DFT results

- Ca5Ge3H (I4/mcm): r²SCAN heat of formation -0.7 eV/atom
- Mn-Rh-Ir compound Mn2RhIr6 (C2/m): r²SCAN modulus of elasticity in shear 164 GPa, Young's modulus E 411 GPa, transverse contraction ratio 0.25, crystallographic density Dx 18 g/cm³, bulk modulus 274 GPa, universal elastic anisotropy (AU) 0.30